First-principles data

According to r²SCAN, Y5Pd4 (space group C2/c) has an atomic volume of 24.4 A^3/atom.

At the r²SCAN level, Ac2VReO6 (space group Fm-3m) shows an atomic volume of 13.0 A^3/atom.